Calculated properties

Within r2SCAN, LaAlSeS [Pm, No. 6] is found to have a ΔHf of -1.59 eV/atom.
In4P3Sb [Pmm2, No. 25] was studied in HSE06, where its ΔHf equals -0.28 eV/atom.